Calculated properties

We ran DFT-r2SCAN on the (312) surface of Nb6ReAu (Pm-3) and found that its surface energy is 2.66 J m-2.